{"compound": "La2BiFeO6", "space_group": "R3, No. 146", "system": "neutral copper at an interstitial site (Cu_i), 30-atom supercell", "method": "PBEsol+DMFT", "max. long-lived d moment (PM state) [μB]": 4.736, "largest instantaneous d-shell magnetic moment [μB]": 4.761}